When Hf2TaTiO8 in Pmm2 is calculated with SevenNet-l3i5 (machine-learned potential) (remark: without LO-TO splitting), the top optical phonon is 692 cm-1.
We ran MACE-MPA-0 (machine-learned potential) on Ir2PdNiSi4 in Pm (remark: without LO-TO splitting) and found that its top optical phonon is 400 cm-1.
We ran PET-OMAD-S (machine-learned potential) on ordered RuGe0.25Si0.75 in R3 (remark: without LO-TO splitting) and found that its top optical phonon is 426 cm-1.
We ran SevenNet-0 (machine-learned potential) on HfNbN2 in P-6m2 (uniaxial [11-20] strain of +1%) (remark: without LO-TO splitting) and found that its top optical phonon is 601 cm-1.